Calculated properties

zinc-blende GaP [F-43m], Pd on Ga's site by G0W0@r2SCAN + r2SCAN relaxation energies (remark: less sure for a partly filled d or f shell; a charge may not be stable; not converged with the cell's size; not checked against measurements) → transition level ε(2-/3-) measured from the VBM 2.25 eV
cubic yttria, nickel incorporated on the yttrium sublattice, on the Y site with 6 O neighbours at a mean 2.28 Å, net spin 2 μB at charge -1 and 1 μB at charge -2, in a metastable form at charge -2 by HISS (remark: this method missed its lab check) → transition level ε(-/2-) measured from the VBM 5.43 eV, transition level ε(-/2-) measured down from the CBM 0.99 eV